DFT results

Calculations on rhombohedral LaScIn2O6 in No. 148 (uniaxial [11-20] strain of -1.6%) with SevenNet-l3i5+D3(BJ) (machine-learned potential) yield a strain energy of 1.935 meV/atom and a uniaxial stress σ (positive in tension) of -2.529 GPa.

Calculations on D022 TaPd3 ((001) biaxial strain, ε = +1.5%) with CHGNet 0.3.0 (machine-learned potential) yield a strain energy of 2.245 meV/atom and an average in-plane stress (σ_xx + σ_yy)/2 (tensile > 0) of 1.472 GPa.

Calculations on Mg2STe in P3m1 (+0.75% biaxial strain in the (0001) plane) with DFT (PBEsol) yield a strain energy of 0.658 meV/atom and an average in-plane stress (σ_xx + σ_yy)/2 (tensile > 0) of 0.511 GPa.

Calculations on orthorhombic Li3Ti3Ir3SnSi2 in No. 44 ((100) plane strained biaxially by +2.25%, remaining dimensions unchanged) with DFT (r2SCAN) yield a strain energy of 17.01 meV/atom and an average in-plane stress (σ_xx + σ_yy)/2 (tensile > 0) of 8.182 GPa.

Calculations on tetragonal AgAlSe2 in No. 115 ((001) biaxial strain, ε = -1.5%) with DFT (r2SCAN) yield a strain energy of 2.427 meV/atom and an average in-plane stress (σ_xx + σ_yy)/2 (tensile > 0) of -1.056 GPa.

With vdW-DF3-opt2, we obtain for monoclinic Ca6S5Se in No. 12 (uniaxial [100] strain of -3%) a strain energy of 6.077 meV/atom and a uniaxial stress σ (positive in tension) of -2.765 GPa.

Calculations on 1T-GeI2 ((0001) biaxial strain, ε = +1.5%) with r²SCAN+rVV10 yield a strain energy of 2.470 meV/atom and an average in-plane stress (σ_xx + σ_yy)/2 (tensile > 0) of 0.724 GPa.

With DFT (PBEsol), we obtain for RbKSb2S4 in C2 (-0.8% biaxial strain in the (001) plane) a strain energy of 0.385 meV/atom and an average in-plane stress (σ_xx + σ_yy)/2 (tensile > 0) of -0.259 GPa.

With r²SCAN+D4, we obtain for trigonal AsSeCl in No. 156 ((0001) biaxial strain, ε = +3%) a strain energy of 13.26 meV/atom and an average in-plane stress (σ_xx + σ_yy)/2 (tensile > 0) of 2.898 GPa.

Calculations on triclinic Na2LiInBr2Cl4 in No. 1 (uniaxial [100] strain of +1.6%) with DFT (r2SCAN) yield a strain energy of 0.650 meV/atom and a uniaxial stress σ (positive in tension) of 0.489 GPa.

With DFT-LDA, we obtain for BaSiF6 in R-3m (+3% uniaxial strain along [0001], other dimensions held) a strain energy of 5.099 meV/atom and a uniaxial stress σ (positive in tension) of 4.258 GPa.

Calculations on cubic VCoSi in No. 216 ((001) plane strained biaxially by +2.4%, remaining dimensions unchanged) with DFT (r2SCAN) yield a strain energy of 21.41 meV/atom and an average in-plane stress (σ_xx + σ_yy)/2 (tensile > 0) of 10.49 GPa.

Calculations on hexagonal ordered GaTe0.5Se0.5 in No. 187 (uniaxial [11-20] strain of +2.4%) with rVV10 yield a strain energy of 3.134 meV/atom and a uniaxial stress σ (positive in tension) of 1.427 GPa.

With PET-OMat-S (machine-learned potential), we obtain for trigonal YScAlN3 in No. 156 (uniaxial [0001] strain of +2%) a strain energy of 5.322 meV/atom and a uniaxial stress σ (positive in tension) of 7.406 GPa.

With DFT (PBEsol), we obtain for orthorhombic ordered In0.25Ga0.5Al0.25As in No. 38 (uniaxial [100] strain of -1%) a strain energy of 0.743 meV/atom and a uniaxial stress σ (positive in tension) of -0.996 GPa.

With DFT (PBEsol), we obtain for B20 RuGe in P213 (+1% uniaxial strain along [110], other dimensions held) a strain energy of 1.442 meV/atom and a uniaxial stress σ (positive in tension) of 3.242 GPa.